First-principles data

the gas-phase reaction Se(OiPr)2 + NH3 → Se(NH2)(OiPr) + iPrOH; CCSD(T)//ωB97M-V (remark: not checked against measurements; the barrier from the reactants' complex may be much higher); activation enthalpy at 298 K (one step, from separated reactants): 142.5 kJ/mol
gas-phase reaction In(NHtBu)3 → In(NH2)(NHtBu)2 + Me2C=CH2; PBE0-D3(BJ) (remark: not checked against measurements); activation enthalpy at 298 K (one step): 249.8 kJ/mol; activation entropy at 298 K and 1 bar (one step): -5 J/(mol K)